r2SCAN gives interstitial H (H_i) in ordered Ge0.5Si0.5S2 (space group I-4, no. 82) a binding energy (BE) of one additional H atom of -1.25 eV, a change in cell volume induced by one extra hydrogen atom of 16.3 Å³ and a H-induced change in net cell magnetic moment (one atom added) of 1 μ_B.

r2SCAN predicts that interstitial H (H_i) in ScNbP (space group Pnma, no. 62) has a binding energy (BE) of one additional H atom of 0.77 eV, a change in cell volume induced by one extra hydrogen atom of 1.9 Å³ and a H-induced change in net cell magnetic moment (one atom added) of 0.00 μ_B.

r2SCAN predicts that interstitial H (H_i) in TaGe (space group P2_13, no. 198) has a binding energy (BE) of one additional H atom of 0.06 eV, a change in cell volume induced by one extra hydrogen atom of 1.8 Å³ and a H-induced change in net cell magnetic moment (one atom added) of 0.00 μ_B.

r2SCAN predicts that interstitial H in Co24Pt5 (space group I-43m) has a binding energy (BE) of one additional H atom of -0.23 eV, a change in cell volume induced by one extra hydrogen atom of 1.7 Å³, a H-induced change in net cell magnetic moment (one atom added) of -0.31 μ_B and a net moment loss −ΔM on addition of one H atom of 0.31 μ_B.

r2SCAN gives interstitial H (H_i) in BaPdSi3 (space group I4mm, no. 107) a binding energy (BE) of one additional H atom of -0.16 eV, a change in cell volume induced by one extra hydrogen atom of 8.6 Å³ and a H-induced change in net cell magnetic moment (one atom added) of 0.00 μ_B.

r2SCAN gives interstitial H (H_i) in Mg17GaAl11 (space group Cm, no. 8) a binding energy (BE) of one additional H atom of -0.37 eV, a change in cell volume induced by one extra hydrogen atom of 2.4 Å³ and a H-induced change in net cell magnetic moment (one atom added) of 0.00 μ_B.

LDA predicts that interstitial H in Zr3GaO (space group Cmcm) has a binding energy (BE) of one additional H atom of 0.94 eV, a change in cell volume induced by one extra hydrogen atom of 1.3 Å³ and a H-induced change in net cell magnetic moment (one atom added) of 0.00 μ_B.

r2SCAN predicts that interstitial H (H_i) in Cr5N6 (space group P6_3/mcm, no. 193) has a binding energy (BE) of one additional H atom of -0.30 eV, a change in cell volume induced by one extra hydrogen atom of 4.1 Å³ and a H-induced change in net cell magnetic moment (one atom added) of 1 μ_B.

revTPSS gives interstitial H (H_i) in DyCu4Al8 (space group I4/mmm, no. 139) (remark: in a cell of 13 atoms) a binding energy (BE) of one additional H atom of -0.69 eV and a change in cell volume induced by one extra hydrogen atom of 2.7 Å³.

r2SCAN gives interstitial H in MnAlSiO5 (space group Pnnm) a binding energy (BE) of one additional H atom of -0.39 eV, a change in cell volume induced by one extra hydrogen atom of 3.5 Å³ and a H-induced change in net cell magnetic moment (one atom added) of 1 μ_B.

r2SCAN gives interstitial H (H_i) in Pt9Zn2Sb (space group P4/mmm, no. 123) a binding energy (BE) of one additional H atom of -0.39 eV, a change in cell volume induced by one extra hydrogen atom of 3.6 Å³ and a H-induced change in net cell magnetic moment (one atom added) of 0.00 μ_B.

r2SCAN predicts that interstitial H (H_i) in TaMoC (space group C2/m, no. 12) (remark: in a cell of 12 atoms) has a binding energy (BE) of one additional H atom of 0.00 eV and a change in cell volume induced by one extra hydrogen atom of 2.4 Å³.

r2SCAN predicts that interstitial H in La3Ni2Zn (space group P21/c) (remark: in a cell of 24 atoms) has a binding energy (BE) of one additional H atom of 0.78 eV and a change in cell volume induced by one extra hydrogen atom of 5.0 Å³.

r2SCAN predicts that interstitial H (H_i) in monoclinic Nb6C5 (space group C2/m, no. 12) (remark: in a cell of 11 atoms) has a binding energy (BE) of one additional H atom of 0.06 eV and a change in cell volume induced by one extra hydrogen atom of 0.1 Å³.

r2SCAN gives interstitial H in Gd2Mo3O12 (space group Pba2) a binding energy (BE) of one additional H atom of -0.96 eV, a change in cell volume induced by one extra hydrogen atom of 1.0 Å³ and a H-induced change in net cell magnetic moment (one atom added) of 1 μ_B.

r2SCAN gives interstitial H (H_i) in KPd5As3 (space group Cmcm, no. 63) (remark: in a cell of 36 atoms) a binding energy (BE) of one additional H atom of -0.17 eV and a change in cell volume induced by one extra hydrogen atom of 3.1 Å³.